First-principles data

- AlCl3 [C2/m], sheet, 3 layers: r2SCAN+D4 hole eff. mass (directional harmonic avg.) 1.829 m0
- KNaTeO3 [P3, #143]: DFT (PBE) hole eff. mass (directional harmonic avg.) 1.868 m0
- WMoSSe3 [Cm, #8]: optB88-vdW hole eff. mass (directional harmonic avg.) 0.905 m0
- cesium potassium magnesium fluoride (CsKMg2F6) [Fm-3m, #225]: mBJ hole eff. mass (directional harmonic avg.) 1.520 m0